Computed values

[rVV10] KI in #225: transverse optical phonon frequency at the Γ point = 110 cm-1; vs measured: zone-centre TO phonon 101 cm⁻¹ (table mostly at 300 K)